DFT results

compound & space group & system & theory & calculated min. direct gap [eV] & measured \\
\hline
Na2CdSe2O6 & R-3m, No. 166 & - & HSE06@PBE & 5.411 & - \\
SiGe & R-3m, No. 166 & +1% equibiaxial strain in (0001), other strain components zero & PBE0@PBE & 1.806 & - \\
WGeO4 & Pnna, No. 52 & under biaxial strain of -0.5% in the (010) plane & HSE06@PBE & 2.275 & - \\
Cu2ZnSnSe4 & I-42m, No. 121 & at 4 GPa & PBE0 & 1.407 & Cu2ZnSnSe4 (I-4) at ambient pressure: band gap 1.0 eV (direct) \\
Pb4S3Se & R-3m, No. 166 & - & mBJ & 0.978 & - \\
K2NaAlF6 & Fm-3m, No. 225 & under biaxial strain of +0.75% in the (111) plane & GLLB-SC & 12.72 & - \\
Pb2ZrTiO6 & I4mm, No. 107 & uniaxial [001] strain of +2.4% & LAK & 3.337 & - \\
Ga4TeSe2S & P3m1, No. 156 & - & GW (G0W0@PBE) & 1.107 & - \\